compound	case	theory	remark	ΔE_rxn per atom removed (overall reaction) [eV]
GaF3(01-12) surface with one added formula unit of GaF3	reaction Ga* + 3 F* + SiBr4(g) → GaF2Br(g) + SiFBr3(g) at the added Ga atom (originally bonded to 6 F), in-plane supercell area: 2.01 nm2	rev-vdW-DF2//r2SCAN+rVV10	r2SCAN+rVV10 missed its lab check on which materials etch	1.12